Calculated properties

Q: What does r²SCAN give for a substitutional scandium impurity at the aluminum site adjacent to a substitutional magnesium impurity at the aluminum site in AlN (charge state -1) (remark: such values missed their lab check, which had only other elements)?
A: The initial-state Al 2p core-level shift (CLS) in binding energy vs. pristine bulk, mean over 2 atoms 2.7 Å from the defect centre is -0.66 eV, the initial-state Al 2p core-level binding energy shift relative to the pristine crystal for an atom 3.7 Å from the defect center is -0.39 eV, the initial-state Al 2p core-level binding energy shift relative to the pristine crystal for an atom 4.1 Å from the defect center is -0.62 eV and the initial-state Al 2p core-level shift (CLS) in binding energy vs. pristine bulk, mean over 2 atoms 4.4 Å from the defect centre is -0.56 eV.

Task: estimate the r²SCAN result for a vacancy of O next to a vacancy of O in rhombohedral LaAlO3 (R-3c) (charge +2) (remark: such values missed their lab check, which had only other elements).
Answer: initial-state Al 2p core-level binding energy shift relative to the pristine crystal for an atom 1.4 Å from the defect center 0.03 eV, initial-state La 3d core-level binding energy shift relative to the pristine crystal for an atom 2.3 Å from the defect center 0.07 eV, initial-state Al 2p core-level binding energy shift relative to the pristine crystal for an atom 3.0 Å from the defect center 0.30 eV, initial-state Al 2p core-level binding energy shift relative to the pristine crystal for an atom 3.2 Å from the defect center 0.30 eV and initial-state La 3d core-level binding energy shift relative to the pristine crystal for an atom 3.5 Å from the defect center 0.29 eV

Task: estimate the r²SCAN result for a substitutional yttrium impurity at the aluminum site adjacent to a substitutional yttrium impurity at the aluminum site in corundum (Al2O3) (charge state 0) (remark: such values missed their lab check, which had only other elements).
Answer: initial-state Al 2p core-level binding energy shift relative to the pristine crystal for an atom 2.4 Å from the defect center -0.09 eV, initial-state Al 2p core-level binding energy shift relative to the pristine crystal for an atom 4.2 Å from the defect center -0.10 eV and initial-state Al 2p core-level binding energy shift relative to the pristine crystal for an atom 4.3 Å from the defect center -0.13 eV